| Formula | Space group | Case | Functional | Remark | Result |
|---|---|---|---|---|---|
| reaction Ir(EtCp)* → Ir(cyclo[C(CHCH3)CHCHCHCH])* + H* on Si-terminated IrSi(011) (axes b < a < c) | - | - | harmonic transition-state theory on RPBE//rev-vdW-DF2 | the barrier may be too low, as DFT didn't follow the whole path | base-10 logarithm of the forward reaction rate constant in s⁻¹ at 200 °C 2.1; base-10 logarithm of the forward reaction rate constant in s⁻¹ at 300 °C 4.0; base-10 logarithm of the forward reaction rate constant in s⁻¹ at 400 °C 5.3; log10 kb (s⁻¹ per site, unit coverages) at 300 °C 5.6 |
| gas-phase insertion pathway from AlH(CH3)2 + SiCl2 to AlH(SiCl2CH3)(CH3) | - | - | r²SCAN-D4//ωB97X-D3(BJ) | - | reaction enthalpy ΔHr (298 K) -165.1 kJ mol⁻¹ |
| gas-phase dissociation InF3(NHMe2) → InF3 + HNMe2 | - | - | ωB97M-V//ωB97X-D3(BJ) | not checked against measurements | bond cleavage energy at 0 K 1.66 eV |
| reaction H2* + Cl* → HCl* + H* on Si/Ti-terminated C54-TiSi2(131) (axes a < b < c) | - | - | harmonic transition-state theory on r²SCAN+rVV10//rev-vdW-DF2 | the same calculation in rev-vdW-DF2 missed its lab check on barriers; freeing the products takes more than this barrier; a reactant or product has no intact minimum | log10 of the site-normalized forward rate constant in s⁻¹ at unit coverages, 200 °C -4.7; log10 of the site-normalized forward rate constant in s⁻¹ at unit coverages, 300 °C -1.9; log10 of the site-normalized forward rate constant in s⁻¹ at unit coverages, 400 °C 0.0 |
| aqueous cleavage of the Si-N bond of Si(OSi(OH)3)(OH)2-NHSiH3 (a cluster model of nitride with silica on it) by acid hydrolysis with H3O⁺ | - | 3 extra explicit H2O, [etchant] = 1 M, associative pathway | PBE0-D3(BJ)/SMD//B3LYP-D4 | this method missed its lab check | Gibbs energy change ΔG for forming the prereaction complex from the separated reactants at 25 °C 16.0 kJ mol⁻¹; free energy of the Si–O bond-forming transition state TS1 relative to the isolated reactants at 25 °C 36.7 kJ mol⁻¹; free-energy difference at 25 °C (first intermediate, an adduct, minus separated reactants) 20.2 kJ mol⁻¹; free energy of intermediate 2 (an adduct) with respect to the isolated reactants at 25 °C 30.2 kJ mol⁻¹; G(TS3, Si-N breaking) − ΣG(isolated reactants) at 25 °C 38.7 kJ mol⁻¹; G(product complex) − G(separated reactants) at 25 °C -40.6 kJ mol⁻¹ |
| reaction SiH2I* → SiHI* + H* on Si-terminated ZrSi2(021) (axes c < a < b) | - | - | r²SCAN+rVV10//rev-vdW-DF2 | the same calculation in rev-vdW-DF2 missed its lab check | activation energy from the adsorbed reactant 0.57 eV |
| formation of [Bi(HO2)2(H2O2)(OH)] and 3 H2O from [Bi(HO2)2(H2O)4]⁺ and HO2⁻ in aqueous solution | - | ligand, in any protonation state: peroxide | DLPNO-CCSD(T)/CBS//B3LYP-D4 plus ωB97M-V/SMD solvation with no outer waters | the same calculation in ωB97M-V/SMD missed its lab check; the method's mean absolute error on like measurements is 9.5 log units | log10 of the association constant at 25 °C 20.3 |
| monoclinic HfO2 | P21/c | interstitial W, charge -1, spin 1/2, about C1 symmetry, nucleus: W with 5 O at 2.11 to 2.28 Å and 2 Hf at 2.55 to 2.58 Å, part of the defect and with the most spin | r²SCAN on HSE06 geometries | - | site spin magnetisation (Voronoi-cell integration) 0.679 electrons |
| the second transition state in the aqueous cleavage of the Si-N bond of Si(OH)3-N(SiH3)2 (a cluster model of silicon nitride) by two HF | - | 3 further explicit waters, etchant at 1 mol/L, its parts already together, associative path; at this point: H transfer | B3LYP-D4/C-PCM | - | length of the Si–N bond to the leaving group 1.742 Å; imaginary frequency magnitude 391 cm-1 |
| wurtzite GaN with Mg on 16.7% of the cation sites and Ta on 8.33% of the cation sites | - | stress-free, one quasi-random Ga36Mg8Ta4N48 cell | r²SCAN+rVV10 | not checked against measurements | ε11^S (static, ⊥ c) 10.06; static relative permittivity εr along c at constant strain 11.29 |
| Σ61 (954)[-111] symmetric tilt grain boundary in fcc Rh | - | - | r²SCAN | not checked against measurements | work of separation relative to the crystal's relaxed free surfaces 3.95 J/m2; ideal brittle fracture energy of the perfect lattice on the GB planes 5.30 J/m2 |
| hexagonal Sn4Au3Li | P63mc | crystal structure from r2SCAN | r²SCAN | - | ρ₀λ product along a (constant mean free path approximation) 16.5 ×10⁻¹⁶ Ω m²; ρλ along the c axis at constant λ 35.7 ×10⁻¹⁶ Ω m²; constant-mean-free-path ρλ (harmonic mean over the three principal axes) 20.1 ×10⁻¹⁶ Ω m² |
| Sb-substituted SiGe (F-43m, 0.926% Sb occupancy on the Ge site, 2.2×10²⁰ cm⁻³) | - | ordered alloy, periodically repeated neutral dopants, lattice constants fixed at the undoped r2SCAN values, no SOC | LAK on r²SCAN geometries | the same calculation in HSE06 missed its lab check | calculated ΔEg (undoped host, same electron density, jellium background) -0.001 eV; optical mass of the pristine host at the same free-electron density with compensating jellium 0.319 mₑ; unscreened plasma energy Ep of the undoped host with an equal conduction-electron density on a uniform positive background 0.968 eV |
| polar orthorhombic HfO2 with both Si substitution (6.25% of cation sites) and uncompensated O-site vacancies (3.12% of O sites) | - | σ = 0, Hf30Si2O62 SQS (one configuration), monodomain, direction 1 = longest axis, direction 3 = +P defined from the fluorite structure | GGA-PBEsol | not checked against measurements | d33 piezoelectric coefficient -3.5 pm/V; d31 piezoelectric coefficient -2.1 pm/V; d32 piezoelectric coefficient -0.4 pm/V; d15 piezoelectric coefficient -2.4 pm/V; d24 piezoelectric coefficient 10.0 pm/V; effective piezoelectric coefficient d33,f of a clamped film along c -4.33 pm/V |
| second transition state of attack by aqueous HF with H3O⁺ on the SiGe model cluster GeH2(SiH3)-SiH3 (Ge–Si cleavage pathway) | - | 3 further explicit waters, etchant at 1 mol/L, its parts already together, direct path with no adduct; at this point: H transfer | B3LYP-D4/C-PCM | - | length of the Ge–Si bond to the leaving group 3.981 Å; imaginary frequency magnitude 202 cm-1 |
| gaseous SbPhCl2⁺ | - | doublet, cation of: dichloro(phenyl)antimony | ωB97X-D3(BJ) | - | Sb–C distance (center to ligand) 2.086 Å; Sb–Cl distance (center to ligand) 2.262 Å; angle between the Sb–C and Sb–Cl bonds 107 degrees; Cl–Sb–Cl interatomic angle 105 degrees |
| a-In-Ga-O (cation ratio In:Ga = 1:1) | - | In atom (with a share of the trapped electrons; neighbours O at 2.08, 2.11 and 2.27 Å; nearest metal Ga at 2.65 Å; 1.47 Å from the defect) at an O vacancy holding one H (charge -1; as H on metal; the missing O was bonded to 1 In and 2 Ga; nearest metals In at 1.5 Å, Ga at 1.7 Å, Ga at 2.7 Å, Ga at 3.5 Å and In at 3.7 Å) | HSE06 on r²SCAN geometries | such values missed their lab check, which had only other elements; a learned potential made the glass; metals trap two of the electrons, and in HSE06 such forms are almost never as stable as charge +1 | indium-115 quadrupolar coupling C_Q -446 MHz; EFG tensor asymmetry 0.82 |
| restructured amorphous Si3N4 surface bearing NH2 and NH following uptake of 6.9 HCl per nm² | - | removal of one surface atom as NH3(g), A = 1.16 nm² per surface cell | HSE06//r²SCAN+rVV10 | not checked against measurements; a rebuilt layer, which a real surface needn't reach; an upper bound; one patch of a glass that a learned potential made | removal energy at the easiest site found, with any ligands taken from the surface 1.26 eV |
| NH2⁻ formation from GaH(NH2)2 by gas-phase DEA with loss of neutral GaH(NH2) | - | - | PBE0-D3(BJ)//ωB97X-D3(BJ) | not checked against measurements | thermodynamic threshold energy at 0 K 3.21 eV |
| bare α-quartz SiO2(0001), closed by siloxane bridges | - | reaction Hf(NEtMe)4 → Hf(NEtMe)3* + NEtMe* (dissociative adsorption), lateral cell area of 1.44 nm² | r²SCAN+rVV10 | may be largely strain | ZPE(product) − ZPE(separated reactants) 0.04 eV |
| pristine W(110) | - | reaction MoOCl4 → MoOCl3* + Cl* at a full inhibitor layer of aniline (bound by aniline → C6H6N* + ½ H2; 2.0 per nm²), less one molecule per cell,, slab cell with a surface area of 1.48 nm² | rev-vdW-DF2//r²SCAN+rVV10 | not checked against measurements | TS energy relative to separated reactants -6.05 eV; activation barrier from the adsorbed state 0.14 eV; ΔEr for forming the adsorbed products from the non-interacting reactants -6.57 eV |
| amorphous Ga-Zn oxide (Ga:Zn = 1:5) | - | O atom (neighbours Ga at 1.85 Å (which has 3 O), Zn at 1.97 Å (4 O), Zn at 2.03 Å (4 O), Zn at 2.04 Å (4 O); 2.83 Å from the defect) at an O vacancy (charge +1; the missing O was bonded to 1 Ga and 2 Zn; nearest metals Ga at 1.7 Å, Zn at 1.9 Å, Zn at 2.0 Å, Ga at 3.1 Å and Zn at 3.2 Å) | LAK on r²SCAN geometries | not checked against measurements; a learned potential made the glass; this form is never the stable one in HSE06 | oxygen-17 isotropic hyperfine coupling (HFC) -41.3 MHz; smallest-magnitude principal value of the ¹⁷O hyperfine tensor -31.5 MHz; ¹⁷O hyperfine principal value (intermediate in magnitude) -31.7 MHz; oxygen-17 principal hyperfine parameter A of largest magnitude -60.6 MHz |
| interstitial B at the Σ11 (113)[1-10] symmetric tilt grain boundary in fluorite NiSi2 | - | one solute atom per 0.72 nm² | RPBE | not checked against measurements | lowest segregation energy relative to an interstitial site in bulk NiSi2 (negative = favored) -2.73 eV |
| nitrogen incorporated in place of oxygen in an amorphous oxide of In, Ga and Zn in the atomic ratio 10:1:1 | - | charge q = -1, nitride species, bond distances in Å: N-Ga 1.86, N-In 2.05, N-In 2.13, N-In 2.30 | r²SCAN | a learned potential made the glass | highest harmonic wavenumber of the defect with the host atoms frozen 775 cm-1; Bader charge on that N atom -1.54 e |